DFT results

Formula & Symmetry & Theory & Clamped-ion permittivity ε∞ computed with the r2SCAN functional \\
\hline
Ba2BiNbO6 & No. 148 & r2SCAN meta-GGA & 5.47 \\
Cs2ThCl6 & P-3m1 & r2SCAN meta-GGA & 2.83 \\
HgLi2SnTe4 & No. 82 & r2SCAN meta-GGA & 7.28 \\
As2LiO7Sc & No. 5 & r2SCAN meta-GGA & 3.21 \\